Computed values

4-layer WSe<sub>2</sub> with AbA BcB AbA BaB stacking, stacking notation starts at the bottom, capitals mark anions by HSE06 on r2SCAN+rVV10 geometries (remark: not checked against measurements) => calculated band gap 1.67 eV